Simulation summary

O-doped wurtzite AlN with O on 6.25% of anion sites and charge-compensating vacancies on 2.08% of cation sites, (0001) film at -2% biaxial strain, Al47N45O3 cell, uniform polarization reversal through the layered hexagonal structure
functional: r2SCAN+rVV10
Ps = ΔP/2 along the c axis: 140.5 μC/cm²
average anion displacement relative to the cations: 1.238 Å
path-averaged effective charge of an anion: -2.85 e